gaseous PhNHMe⁺, doublet, cation of: N-methylaniline
functional: ωB97X-D3(BJ)
Hirshfeld spin population on the NH group: 0.32
Hirshfeld spin population on the C atom that bears no H: 0.08
lowest Hirshfeld spin population on one CH group: -0.05
highest Hirshfeld spin population on one CH group: 0.29